{"formula": "orthorhombic B4 Nb1 Ta1", "sg": "No. 47", "xc": "r²SCAN", "energy relative to the P6/mmm order [meV/atom]": 0.219}
{"formula": "YSiGe", "sg": "P-6m2", "case": "P-6m2 order with 33% unlike pairs", "xc": "PET-OMat-S (machine-learned potential)", "energy relative to the P6/mmm order [meV/atom]": 3.824}